DFT results

compound, system, functional, remark, result
NF3 on the bare nickel (111) surface, molecularly adsorbed at 1.20 per nm², rev-vdW-DF2, "the same calculation in r2SCAN+rVV10 missed its lab check; at best metastable, as a reacted form is lower in r2SCAN+rVV10", adsorption energy E_ads (negative = exothermic) -0.31 eV
"GaMe3 adsorbed on GaN(10-10), with one F on each top Ga and one H on each top N", molecularly adsorbed at 1.01 per nm², r2SCAN+rVV10, "not checked against measurements; at best metastable, as a reacted form is lower in r2SCAN+rVV10", adsorption energy E_ads (negative = exothermic) -0.87 eV
Cl2 on non-crystalline HfO2 with 6.7 F per nm², molecularly adsorbed at 0.84 per nm², RPBE-D3//r2SCAN+rVV10, "not checked against measurements; one small patch, and a learned potential made the glass; the surface is metastable, as it has a lower form", adsorption energy E_ads (negative = exothermic) -0.43 eV
"Mo(C6H6)2* on H-precovered Mo(321), 10.8 H nm⁻²", surface cell area 1.67 nm², optB88-vdW//rev-vdW-DF2, "the same calculation in rev-vdW-DF2 missed its lab check on clean surfaces; an adsorbate's ring lies on the surface, and has nearly left its metal", E_ads (negative if bound) -2.86 eV; change in E_ads with respect to the pristine surface (positive = less strongly bound) 2.18 eV